Simulation summary

RaNH [I4mm] by PBEsol -> formation energy -0.54 eV per atom
lithium molybdate (Li2MoO4) [I-42m] by r2SCAN -> formation energy -2.26 eV per atom; vs measured: Li2MoO4 (R-3): formation enthalpy -363.36 kcal/mol (298 K)
SnIn3Au3La [Pmm2] by r2SCAN -> formation energy -0.52 eV per atom
OsRuO2Br4 [C2/m] by optB86b-vdW -> formation energy -0.58 eV per atom
antimony oxybromide (SbOBr) [Pbcm] by r2SCAN+rVV10 -> formation energy -1.04 eV per atom
Al3Rh4Mg [P4/mmm] by r2SCAN -> formation energy -1.05 eV per atom
AlIBr4 [C2] by rev-vdW-DF2 -> formation energy -0.72 eV per atom
IrSb [P63/mmc] by r2SCAN+rVV10 -> formation energy -0.22 eV per atom
KFeSeS [C2] by r2SCAN -> formation energy -0.98 eV per atom
CeCs2F6 [Fm-3m] by PBEsol -> formation energy -3.31 eV per atom
Ni2Ac [P6/mmm] by r2SCAN -> formation energy -0.21 eV per atom
K2Si3O7 [R-3m] by r2SCAN -> formation energy -2.74 eV per atom
zirconium monochloride (ZrCl) [R-3m] by r2SCAN+D4 -> formation energy -1.58 eV per atom; vs measured: formation enthalpy -63 kcal/mol (single crystal, 298.15 K)
Mo3Hf3SiAs2 [P-62m] by r2SCAN -> formation energy -0.78 eV per atom
LiTbPt2 [Fm-3m] by PBEsol -> formation energy -0.82 eV per atom
GaTcZr [Imma] by r2SCAN -> formation energy -0.53 eV per atom